Computed values

With HSE06-D3//r2SCAN+rVV10, we obtain for SiMe3(OH) adsorbed on α-cristobalite SiO2(101) with 4.9 single silanols per nm² (coverage 0.61 per nm², intact) (remark: the same calculation in r2SCAN+rVV10 missed its lab check) an electronic adsorption energy ΔE_ads, exothermic negative of -0.99 eV.